Simulation summary

crystal	symmetry	case	method	remark	result
N diffusion along the coincidence interface of Cu(111) with bcc Ta(110)	-	matched at 14:10 surface cells, rotated by 10.2°, Ta strained by 3.1% and -2.7%	PBEsol	the same calculation in r2SCAN missed its lab check; an idealized interface; the defect probably lies lower away from the interface	energy of substitutional N above the most favourable N configuration there 0.88 eV; energy penalty for interstitial occupancy by N relative to its most stable state there 0.00 eV
amorphous In-Ga-Zn oxide (In:Ga:Zn = 3:1:2)	-	O atom (neighbours Zn at 2.02 Å (which has 4 O), In at 2.10 Å (5 O), In at 2.17 Å (5 O), Zn at 2.39 Å (5 O)), defect-free, quenched sample 5, 1 eV broadening, energy scale calibrated to ZnO's measured peak	r²SCAN with a full core hole	such values missed their lab check; a learned potential made the glass	O K-edge XANES onset energy at σ = 0.25 Mb 530.95 eV; O K-edge absorption centroid position in the 528–548 eV window 538.25 eV; X-ray absorption peak energy Ep (O K edge, 1st of 2 peaks) 532.8 eV; O K-edge NEXAFS peak energy (2nd peak out of 2) 535.0 eV
In-Ga-Zn oxide (amorphous, 2:1:2 metal atomic ratio)	-	Zn atom (with a share of the trapped electrons; neighbours O at 1.95 and 2.05 Å; H at 1.69 Å; nearest metal In at 2.54 Å; 1.69 Å from the defect) at an O vacancy with one H 2.2 Å away (charge -1; as H on metal; the missing O was bonded to 2 In and 1 Zn; the metals nearest to the vacant site are Zn at 1.7 Å, In at 2.0 Å, In at 2.4 Å, Zn at 2.9 Å and Ga at 3.5 Å)	LAK on r²SCAN geometries	such values missed their lab check; a learned potential made the glass; metals trap two of the electrons, and in HSE06 such forms are almost never as stable as charge +1; the sign means little, as η is near 1	⁶⁷Zn NQCC (C_Q) -14.0 MHz; η (EFG) 0.94
low-density non-crystalline InGaZnO4 (mass density 4.75 g/cm³)	-	O atom (neighbours Ga at 1.82 Å (which has 4 O), Zn at 1.98 Å (4 O), In at 2.15 Å (3 O); 3.28 Å from the defect) at an O vacancy holding one H (charge 0; as H on metal; the missing O was bonded to 1 Ga and 2 Zn; nearest metals Ga at 1.7 Å, Zn at 2.8 Å, Zn at 2.8 Å, In at 3.0 Å and In at 3.6 Å)	LAK on r²SCAN geometries	a learned potential made the glass; this form is never the stable one in HSE06	s contribution to the local spin moment in the PAW sphere 0.007 electrons; atomic p spin population (PAW sphere) 0.074 electrons
amorphous In-Ga-Zn oxide (In:Ga:Zn = 1:3:6)	-	H atom (of a hydroxyl; nearest O at 0.969 and 2.52 Å; its O has Zn at 1.96 Å (which has 4 O), Zn at 2.01 Å (4 O)) at interstitial H (charge -1; as a hydroxyl; nearest metals Ga at 2.3 Å, Zn at 2.3 Å, Zn at 2.6 Å, Zn at 2.7 Å and Zn at 2.8 Å)	LAK on r²SCAN geometries	such values missed their lab check, which had only other elements; a learned potential made the glass; metals trap two of the electrons, and in HSE06 such forms are almost never as stable as charge +1	nuclear quadrupole coupling constant C_Q of ²H 0.282 MHz; η (EFG) 0.01
bare Cu(100)	-	band of the symmetric Cu-N stretch of N bonded to two C and two Cu (mixed with the motion of the slab's own bonds; one mode per cell) at the reacting site after the step SiMe3(NMe2) → SiMe3* + NMe2*, 1.0 nm² cell	PBEsol	not checked against measurements; the product may have lower forms	per-cell infrared absorption intensity for light polarized normal to the surface 1.0 km/mol
indium zinc oxide (amorphous, 5 In per 1 Zn)	-	O atom (bonded to 3 In; to 4 In without the defect; 1.37 Å from the defect) at interstitial H (charge -1; as a hydroxyl; nearest metals Zn at 2.4 Å, In at 2.6 Å, In at 2.6 Å, In at 2.7 Å and In at 2.9 Å)	r²SCAN	not checked against measurements; a learned potential made the glass; metals trap two of the electrons, and in HSE06 such forms are almost never as stable as charge +1; includes a lasting rearrangement of the glass; without the cell's charged background, about 0.2 eV higher per unit of positive charge; with the core hole its sign may differ	initial-state O 1s binding energy relative to the average for oxygen in the defect-free film -0.37 eV; initial-state ΔBE(O 1s) vs. the same atom without the defect -0.19 eV
gaseous SnF2Cl2	-	name: dichlorodifluorotin	binary-encounter-Bethe (BEB) theory on G0W0 levels//ωB97X-D3(BJ)	not checked against measurements	total ionization cross section at an incident electron energy of 15 eV 0.588 Å²; total ionization cross section at an incident electron energy of 20 eV 3.03 Å²; total ionization cross section at an incident electron energy of 30 eV 6.78 Å²; total ionization cross section at an incident electron energy of 50 eV 10.2 Å²; total ionization cross section at an incident electron energy of 70 eV 11.2 Å²; total ionization cross section at an incident electron energy of 100 eV 11.2 Å²
OSG (SiCOH) with a Si-CH2-Si to Si-O-Si ratio of 1:3 (Si32C16O48H32 cell)	-	reaction Si-C + H2S → Si-SH + H-C of one molecule with one Si-C bond, at the top of the barrier for cleaving one typical 1.86 Å bond between the attacked Si center with 2 O and 2 C ligands and a leaving C connected to 2 H and 2 Si at 107, 110 and 115 degrees to that bond	r²SCAN+rVV10	the glass is a bond-switching model	imaginary frequency (rest of the glass fixed) 470 1/cm; distance between the attacked Si and the leaving C 2.36 Å; r(Si_attacked–S_molecule) 2.84 Å; separation of the migrating hydrogen from the molecule-derived sulfur 1.92 Å; distance d(C–H) between the leaving and transferred atoms 1.21 Å
HfZrO4 (HZO)	Pc, #7	tantalum at the hafnium position paired with aluminum at the hafnium position, polar orthorhombic phase, Hf and Zr in alternate (001) planes, charge -1, spin 1/2, about C1 symmetry, nucleus: Zr with 7 O at 2.08 to 2.29 Å, 3.39 Å from the atom with the most spin	HSE06	-	spin density integrated over the atom's Voronoi cell 0.010 electrons; atomic s spin population ρs (PAW sphere) 0.002 electrons; d-projected spin magnetization within the atom's PAW sphere 0.008 electrons
the reaction TiF4* → TiF3* + F* on Al-terminated Al3Ti(110) precovered with 17.1 H per nm²	-	1.4 nm² cell	RPBE//rev-vdW-DF2	the layer rearranges into a higher form than its reference, and a lower one may exist; the search may have missed a lower arrangement of the layer; it binds differently on the clean surface	transition-state destabilization relative to the clean surface, both energies referenced to the gas (positive = less stable) 0.95 eV
monoclinic hafnium dioxide	P21/c, #14	vacant oxygen site paired with calcium at the hafnium position, 3-fold Hf-coordinated O site, mean distance 2.08 Å, total magnetic moment 0 μB for q = 0 and 1 μB for q = -1, metastable configuration for q = -1	r²SCAN + one-dimensional multiphonon theory with HSE06 coupling	such values missed their lab check badly, and real capture can be far faster	electron trapping cross-section at room temperature, direct multiphonon mechanism, trap charge 0 before capture 7.3e-15 cm²
(101)-oriented α-cristobalite SiO2 with 4.9 × 10¹⁴ surface F atoms/cm²	-	C atom (bonded to 2 H, N and C; C-N 1.49 Å, C-C 1.52 Å) of intact adsorbed Hf(NEtMe)4, θ = 0.61 nm⁻²	r²SCAN ΔSCF on r²SCAN+rVV10 geometries	not checked against measurements	EB(C 1s) − EB(C 1s of C bonded to 2 H, N and C in gas-phase Hf(NEtMe)4) 1.06 eV; initial-state core-level binding-energy shift of C 1s relative to C bonded to 2 H, N and C in TEMAH gas 1.75 eV; final-state relaxation contribution to the C 1s XPS shift relative to C bonded to 2 H, N and C in the gas-phase Hf(NEtMe)4 molecule -0.69 eV
bare (10-10) surface of AlN	-	ordered monolayer of the alcohol C18H38O (R-OH → RO* + H*, R = octadecyl, H* on a surface anion), coverage 2.59 molecules nm⁻², 2 per surface cell	r²SCAN+rVV10 on rev-vdW-DF2 geometries	not checked against measurements	monolayer formation energy per molecule from the uncoated substrate and the vapor (negative values favorable) -4.76 eV
homogeneous gas-phase protolytic reaction between W(NH2)3Cl2 and NH3 producing W(NH2)4Cl and HCl	-	-	ωB97X-D3(BJ)	-	S(products) − S(reactants) at 298 K and 1 bar -0.6 J/(mol K); zero-point vibrational energy contribution to the heat of reaction -10.3 kJ/mol
free-standing 6-cation-layer film of hexagonal P-3m1 La2O3 with (0001) faces	-	uncapped and unpassivated, modeled in a 2×2 cell, hkl referred to a 3.9 × 3.9 × 6.1 Å unit cell	one-shot HSE06 on r²SCAN+rVV10 orbitals and geometries	this method missed its lab check; the k-mesh can miss a band edge	IE from the bulk valence band edge (two-face mean) 6.39 eV
indium gallium oxide (amorphous, 2 In per 1 Ga)	-	In atom (bonded to 6 O; 3.49 Å from the defect) at an O vacancy holding one H (charge -1; as H on metal; the missing O was bonded to 4 In; nearest metals In at 2.1 Å, In at 2.2 Å, In at 2.3 Å, In at 2.4 Å and Ga at 2.7 Å)	LAK on r²SCAN geometries	such values missed their lab check, which had only other elements; a learned potential made the glass; it may ionize in a larger cell; metals trap two of the electrons, and in HSE06 such forms are almost never as stable as charge +1; the sign means little, as η is near 1	quadrupole coupling constant C_Q of ¹¹⁵In -94 MHz
indium zinc oxide (amorphous, 1 In per 3 Zn)	-	nearest metal to an H on metal at an O vacancy holding one H (charge -1; with two electrons trapped on metals)	LAK ΔSCF on r²SCAN geometries	not checked against measurements; a learned potential made the glass; most sites may ionize in a larger cell; some sites aren't minima in HSE06; some sites include a lasting rearrangement of the glass; most sites are probably less stable than at charge +1	Zn 2p binding energy shift scatter (1σ, 23 sites where the selected atom is Zn) 0.23 eV
cubic scandium(III) oxide	Ia-3, #206	interstitial ruthenium	r²SCAN with HSE06 band edges	a lower state may be missing	zero-phonon line for hole capture in charge state +1 3.91 eV; relaxation energy for hole capture in charge state +1 1.38 eV; average phonon energy for hole capture in charge state +1 64 meV; lower-bound estimate of the Huang–Rhys parameter S for hole trapping in charge state +1 21.4; classical energy barrier for hole capture by multiphonon emission at charge +1 1.16 eV; 300 K emission peak width (FWHM) for capture of a VBM hole by the +1 charge state 0.76 eV
indium gallium oxide (amorphous, 3 In per 1 Ga)	-	In atom (bonded to 6 O at 2.06 to 2.48 Å), pristine structure from quench run 5	r²SCAN with semicore states	such values missed their lab check, which had only other elements; a learned potential made the glass	quadrupole coupling constant C_Q of ¹¹⁵In 326 MHz
gaseous Ir((CH3)3CNH)(cod)	-	cod: 1,5-cyclooctadiene	ωB97X-D3(BJ)	-	molecular dipole moment 1.12 D
Zn_5 on single-layer MoTe2	-	minimum-energy piled-up or vertical arrangement	r²SCAN+rVV10	-	closest Zn···Zn contact within the cluster 2.55 Å; nearest-neighbour distance to surface Te 3.18 Å; total Bader charge of the cluster 0.16 e; cluster net spin magnetic moment from Hirshfeld analysis 0.0 Bohr magnetons; E_adh (vs. isolated cluster at its as-adsorbed geometry, positive if bound) 0.93 eV
Ti5Si3 (pentatitanium trisilicide)	P63/mcm, #193	C_i migration	r²SCAN+rVV10 on rescaled r²SCAN geometries	not checked against measurements; a lower path may have been missed	migration energy for three-dimensional diffusion excluding zero-point energy 3.92 eV; ZPE-corrected 3D migration barrier (ZPE from r2SCAN) 3.90 eV
beta-gallia	C2/m, #12	zirconium at the gallium position paired with aluminum at the gallium position, +1 charge state, on the gallium site with 6 oxygen neighbors between 1.94 and 2.07 Å	r²SCAN	such values missed their lab check, which had only other elements	initial-state chemical shift of the gallium 2p binding energy for one atom 4.7 Å from the centre of the defect, referenced to the perfect lattice 0.45 eV
amorphous-phase ZnSnO3	-	reaction Zn-O + H2O → Zn-OH + H-O of one molecule with one Zn-O bond, single site picked for low TS energy, d(Zn–O) = 2 Å, attacked Zn coordination 4 O, leaving O coordination 2 Zn + 1 Sn, angles to the bond at that O = 97°, 125°	r²SCAN+rVV10	barely checked against measurements; a learned potential made the glass; other bonds change too; probably about 0.2 eV too low, to judge by coupled cluster on molecules; the search is unsure in glasses with a metal; includes the molecule's move from another atom, where it may react more easily	transition-state energy above the molecule's lowest state beside the bond 0.50 eV
one B atom on free-standing monolayer h-BN with a six-atom hole (one ring) whose 6 rim atoms each carry one H	-	-	rev-vdW-DF2 on r²SCAN+rVV10 geometries	r2SCAN+rVV10 missed the one such barrier measured; bonds of the sheet break open; changing places with one of the sheet's atoms may be far easier; partly strain, at r2SCAN+rVV10's lattice constant	E(TS) − E(sheet) − E(free atom) for passage through the sheet -0.21 eV; energy relative to an adatom on the pristine sheet, at the transition state for passing through 0.45 eV
Ga-doped, O-deficient tetragonal Hf0.75Zr0.25O2 (P42/nmc) with Ga on 12.5% of cation sites and compensating vacancies on 3.12% of O sites	-	σ = 0, single SQS configuration, Hf21Zr7Ga4O62	LDA	the same calculation in r2SCAN+rVV10 missed its lab check; the tetragonal cell is distorted, and is tetragonal only on average	energy difference from the polar Pca2_1 phase, E − E(Pca2_1) -41.1 meV per formula unit
the transition state of the gas-phase ligand exchange Ti(CH3)2Cp2 + SiH3N(CH3)2 → Ti(N(CH3)2)(CH3)Cp2 + SiH3CH3	-	singlet path	ωB97X-D3(BJ)	-	breaking Ti–C bond length 2.67 Å; Mayer bond order of the breaking Ti–C bond 0.47; breaking Si–N bond length 1.84 Å; Mayer bond order of the breaking Si–N bond 0.75; Ti···N separation in the nascent bond 2.36 Å; Mayer bond order of the developing titanium–nitrogen bond 0.37
reaction Pt(CH3)2(cod)* → Pt(CH3)(cod)* + CH3* on Pt(111)	-	cod: 1,5-cyclooctadiene	RPBE//rev-vdW-DF2	it probably has a faster way to split	saddle-point energy with respect to the gaseous reactant 1.03 eV
bare zinc-blende ZnS(110)	-	etch step SF6(g) → F and SF5, at the surface (SF6 breaking its S-F bond), 1.22 nm² cell	rev-vdW-DF2//r²SCAN+rVV10	not checked against measurements	adsorption energy of the reactant in the initial state, negative when bound -0.22 eV; reaction energy from the separated reactants to the product, at the best site found 0.65 eV
the reaction Al(C2H5)F* → Al(C2H5)* + F* on Al-terminated Ni2Al3(10-11)	-	-	harmonic transition-state theory on optB88-vdW//rev-vdW-DF2	the same calculation in rev-vdW-DF2 missed its lab check on barriers	log10 of the forward rate coefficient in s⁻¹ at 200 °C 11.2; log10 of the forward rate coefficient in s⁻¹ at 300 °C 11.5; log10 of the forward rate coefficient in s⁻¹ at 400 °C 11.6; log₁₀(k_−1/s⁻¹), reverse step, per site with θ = 1 for each reacting adsorbate, T = 300 °C 8.9
aqueous [Hg(C10H12N2O8)(H2O)]²⁻ ion	-	capped trigonal prismatic, singlet, ligand bound by 2 amine N and 4 carboxyl O; ligand, in any protonation state: ethylenediaminetetraacetate	ωB97M-V/SMD//B3LYP-D4 with 12 explicit outer waters	-	net IAO charge on the outer-sphere waters -0.61 e